Calculated properties

We ran OFR2 on ZrRu2Si2 (I4/mmm, No. 139) (in the ZrNi2Si2 lattice) and found that its density of states within about 0.2 eV of the Fermi energy is 0.640 states/eV per atom.
We ran r²SCAN-L on InAl2NAs2 (Immm) and found that its density of states within about 0.2 eV of the Fermi energy is 0.271 states/eV per atom.
We ran DFT-HSE06 on W2IrRu (I4/mmm, No. 139) and found that its density of states within about 0.2 eV of the Fermi energy is 0.560 states/eV per atom, its Fermi-surface average of vF is 7.451 10⁵ m/s, its G_VRH is 180.9 GPa, its Hill-averaged Young's modulus is 464.4 GPa, its second-order elastic constant C11 is 495.9 GPa and its second-order elastic constant C12 is 321.7 GPa.
We ran DFT (LDA) on VNi2Zn (P4/mmm, No. 123) (in the VRu2Zn lattice) and found that its density of states within about 0.2 eV of the Fermi energy is 1.336 states/eV per atom, its Fermi-surface average of vF is 2.121 10⁵ m/s, its spin polarisation near the Fermi level is 14.09 % and its largest atomic spin magnetic moment is 0.599 μ_B.
When La2PTe (R-3m) (on the lattice of La2AsTe) is calculated with DFT-PBEsol, the density of states within about 0.2 eV of the Fermi energy is 0.460 states/eV per atom, the Fermi-surface average of vF is 4.954 10⁵ m/s, the direction-averaged ωp is 3.390 eV, the ħω_p,ab is 3.658 eV, the free-carrier plasma energy in the c direction is 2.779 eV and the directionally averaged resistivity–mean free path product is 23.14 10⁻¹⁶ Ω m².
When TiZn (P4/mmm) is calculated with r²SCAN+SOC, the density of states within about 0.2 eV of the Fermi energy is 0.963 states/eV per atom, the Fermi-surface average of vF is 3.105 10⁵ m/s, the direction-averaged ωp is 4.485 eV, the ħω_p,ab is 4.638 eV, the free-carrier plasma energy in the c direction is 4.162 eV and the directionally averaged resistivity–mean free path product is 9.095 10⁻¹⁶ Ω m².
When YZnSbO (R-3m, No. 166) is calculated with rMS-RPBEl, the density of states within about 0.2 eV of the Fermi energy is 0.069 states/eV per atom.
When ScHfPtPd (F-43m) is calculated with TM, the density of states within about 0.2 eV of the Fermi energy is 0.812 states/eV per atom and the Fermi-surface average of vF is 4.908 10⁵ m/s.
When MnCo (Pm-3m, No. 221) is calculated with DFT-PBEsol, the density of states within about 0.2 eV of the Fermi energy is 0.899 states/eV per atom, the Fermi-surface average of vF is 3.184 10⁵ m/s, the spin polarisation near the Fermi level is 81.74 % and the largest atomic spin magnetic moment is 2.715 μ_B.
We ran DFT-r2SCAN on Zn7P (Fm-3m, No. 225) (in the Cu7P lattice) and found that its density of states within about 0.2 eV of the Fermi energy is 0.252 states/eV per atom.
When MgMo4AlC2 (P-6m2) is calculated with SOGGA, the density of states within about 0.2 eV of the Fermi energy is 0.549 states/eV per atom.
We ran DFT (LDA) on MgHf2C (P6_3/mmc, No. 194) and found that its density of states within about 0.2 eV of the Fermi energy is 0.664 states/eV per atom.
When B2 NiMn (+4.5% [111] uniaxial strain, lateral dimensions fixed) is calculated with DFT-PBEsol, the density of states within about 0.2 eV of the Fermi energy is 0.779 states/eV per atom, the Fermi-surface average of vF is 3.248 10⁵ m/s, the spin polarisation near the Fermi level is -63.41 %, the largest atomic spin magnetic moment is 3.492 μ_B, the E_strain is 21.76 meV/atom and the tension-positive uniaxial stress is 12.27 GPa.
We ran DFT-r2SCAN on Mg4LaSi3 (P4/mmm) (on the lattice of Mg4LaGa3) and found that its density of states within about 0.2 eV of the Fermi energy is 0.326 states/eV per atom.
We ran LAK on La5Te (P4/mmm, No. 123) (in the Y5Te lattice) and found that its density of states within about 0.2 eV of the Fermi energy is 1.059 states/eV per atom.
We ran SCAN+rVV10 on Cr2FeAl (Pmmm) (remark: doubtful) and found that its density of states within about 0.2 eV of the Fermi energy is 0.400 states/eV per atom, its Fermi-surface average of vF is 3.104 10⁵ m/s, its spin polarisation near the Fermi level is -34.42 % and its largest atomic spin magnetic moment is 2.766 μ_B.